Computed values

When the gas-phase dissociative ionization e⁻ + Se(NH2)(OtBu) → Se(NH2) + OtBu⁺ (rearranged) + 2 e⁻ is calculated with ωB97M-V//ωB97X-D3(BJ) (remark: not checked against measurements), the reaction threshold energy from thermochemistry at 0 K is 8.08 eV.
When the gas-phase dissociative ionization e⁻ + YEt2(OH) → YEt2 + OH⁺ + 2 e⁻ is calculated with PBE0-D3(BJ)//ωB97X-D3(BJ) (remark: not checked against measurements), the reaction threshold energy from thermochemistry at 0 K is 18.30 eV.